DFT results

formula & case & method & remark & result \\
\hline
amorphous SiO$_{2}$ with 4.1 OH groups/nm² & surface O atom (bonded to Si, and to W of the adsorbate; 0.4 Å below the adsorbate-free surface's top heavy atom; one of 3 alike) beside the adsorbed product of the step O-H* + (O)2WF4* → (O)3WF3* + HF (earlier: WF6 binds at O-H and loses F as HF, then the grafted group loses F as HF to another O-H), surface coverage 0.69 nm⁻² & PBEsol ΔSCF on r²SCAN+rVV10 geometries & its lab check passed, but had no case like this; one small patch, and a learned potential made the glass; the surface is metastable, as it has a lower form; the product may have lower forms & E$_{B}$(O 1s) (adsorbate-free surface E$_{vac}$ = 0, calibrated to one experimental line) 537.75 eV; O 1s relative binding energy (substrate line set to zero) -0.41 eV \\
hydroxylated monoclinic HfO$_{2}$(001) surface (7.6 bridging OH/nm²) & surface O atom (bonded to 3 Hf; 1.7 Å below the surface's top heavy atom; one of 4 alike) & PBEsol ΔSCF on r²SCAN+rVV10 geometries & its lab check passed, but had no case like this & O 1s core-electron binding energy (CEBE) relative to vacuum after calibration to a single measured line 535.31 eV; O 1s relative binding energy (substrate line set to zero) -0.09 eV \\
hydroxyl-covered (0001) face of alpha-Al$_{2}$O$_{3}$ bearing 15.3 bridged OH groups per square nanometre & surface O atom (bonded to H and 2 Al, and to Sn of the adsorbate; donating 2 H bonds to O; 0.1 Å above the adsorbate-free surface's top heavy atom) beside intact adsorbed Sn(OMe)4, surface coverage 0.73 nm⁻² & PBEsol ΔSCF on r²SCAN+rVV10 geometries & its lab check passed, but had no case like this & E$_{B}$(O 1s) (adsorbate-free surface E$_{vac}$ = 0, calibrated to one experimental line) 536.53 eV; O 1s relative binding energy (substrate line set to zero) 2.19 eV \\